First-principles data

At the vdW-DF-C09 level, HfNi₈ (I4/mmm, #139) shows a magnetic moment of 0.2 μB per atom.
According to r2SCAN meta-GGA, FeCoPd2Mn2Ni2 (P2/m) has a magnetic moment of 1.7 μB per atom.
According to r2SCAN meta-GGA, a (001)-oriented surface of TiPd₄Ni₃Ge₄ (P4̄2m, #111) (6.4 Å thick film) has a magnetic moment of 0.0 μB per atom.
According to r2SCAN meta-GGA, a (112̄0)-oriented surface of CrNbCN (R3m, #160) (7.6 Å thick film) has a magnetic moment of 0.8 μB per atom.
According to DFT (PBEsol), a (100)-oriented surface of UCuC₂ (P4/nmm, #129) (3.5 Å thick film) has a magnetic moment of 0.4 μB per atom.
At the r2SCAN meta-GGA level, MnRh₆In₅ (Cmmm, #65) shows a magnetic moment of 0.4 μB per atom.
At the vdW-DF level, Co₄NiCu (P3m1, #156) shows a magnetic moment of 1.2 μB per atom.
According to SOGGA, a (11-20) film of Rb2K2BeAs2 (about 8 Å thick (on the ordered crystal's own axes), with Fe for the outermost Be) has a magnetic moment of 0.4 μB per atom.
According to GAM, RbMnVBr₆ (P312, #149) has a magnetic moment of 0.8 μB per atom.
According to DFT (PBEsol), a (110)-oriented surface of IrNi₃ (P4/mmm, #123) (11.0 Å thick film) has a magnetic moment of 0.3 μB per atom.
According to DFT (PBEsol), a (010)-oriented surface of IrIn₂BiO₈ (Cmmm, #65) (6.9 Å thick film) (remark: not the ground state) has a magnetic moment of 0.2 μB per atom.
At the vdW-DF level, Sr₃MnN₃ (P6₃/m, #176) shows a magnetic moment of 0.2 μB per atom.
At the DFT (PBEsol) level, a (110)-oriented surface of Ti₅WMn₄ (P4/mmm, #123) (8.4 Å thick film) shows a magnetic moment of 0.3 μB per atom.
At the DFT (PBEsol) level, Co₄Pd₂PtMn₂ (C2/m, #12) shows a magnetic moment of 1.6 μB per atom.
According to DFT (PBEsol), a (110)-oriented surface of MnIr₄ (I4/m, #87) (4.2 Å thick film) (remark: not the ground state) has a magnetic moment of 0.6 μB per atom.
At the DFT (PBEsol) level, a (112̄0)-oriented surface of CoPt₃ (R3̄m, #166) (13.6 Å thick film) shows a magnetic moment of 0.7 μB per atom.
At the DFT (PBEsol) level, Cr₂Fe₅ (I4/mmm, #139) shows a magnetic moment of 1.4 μB per atom.
At the DFT (PBEsol) level, a (101̄0)-oriented surface of La₃CrAl₃Ge₂ (P6̄2m, #189) (6.2 Å thick film) shows a magnetic moment of 0.4 μB per atom.
According to r2SCAN meta-GGA, Ti3Cu2In3 (P-62m) has a magnetic moment of 0.1 μB per atom.
According to DFT-LDA, FeCoNi₂ (P3̄m1, #164) has a magnetic moment of 1.3 μB per atom.
At the HSE06 hybrid DFT level, the (100) surface of Ir8Rh2Co (C2/m) (13.2 Å film) shows a magnetic moment of 0.3 μB per atom.
At the PBEsol+SOC level, the (110) surface of Fe5CoPt4 (Pmmm) (4.3 Å film) shows a magnetic moment of 1.9 μB per atom.
According to HSE06 hybrid DFT, Pd₄CoCu₃O₈ (R3̄m, #166) has a magnetic moment of 0.4 μB per atom.
At the OFR2 level, MnCoCuAl (F4̄3m, #216) shows a magnetic moment of 1.1 μB per atom.